Calculated properties

(100) tetragonal Ca4BiTe2I surface (space group I4/mmm), 15.8 Å thick film | PBEsol | calculated bandgap 1.0 eV
TlCdAsBr6 (space group P312) | LDA (remark: doubtful: it includes the strain energy of another functional's geometry) | ΔHf -0.9 eV per atom
rhombohedral intermetallic RuIrNi2Al4 (space group R-3m) | r2SCAN+rVV10 | DOS near EF (about ±0.2 eV) 0.520 states/eV per atom
Mo2GaC MAX phase (space group P63/mmc), Na substituting for Mo, 1 in 16 | HSE06 | energy of substitution 1.3 eV
TaNb2MoAs4 (space group P1) | r2SCAN+SOC | cell volume per atom 17 Å³/atom
NaCNS (space group Pnma), Cl substituting for S, 1 in 8 | SevenNet-l3i5 (machine-learned potential) | energy of substitution 0.8 eV
rhombohedral intermetallic Cu17In2 (space group R-3m), Ni_Cu (14-fold site), 1 out of 34 | HSE06 (remark: doubtful: this method may have relaxed the cell to another structure than the given one) | DOS near EF (about ±0.4 eV) 0.237 states/eV per atom
rhombohedral SrIn2P2 (strontium indium phosphide) (space group R-3m) | SOGGA (remark: doubtful: it includes the strain energy of another functional's geometry) | ΔHf -0.6 eV per atom